Simulation summary

When a neutral missing F atom in RaSnF₆ (R3̄) (24-atom simulation cell) is calculated with HSE, the calculated largest gap near E<sub>F</sub> is 3.844 eV, the calculated energy gap between occupied and unoccupied states is 1.927 eV and the total magnetic moment per cell is 1 μ_B.
When a sheet of InGeTe (R-3m) (2 layers) is calculated with r2SCAN+rVV10, the electron affinity χ is 4.98 eV.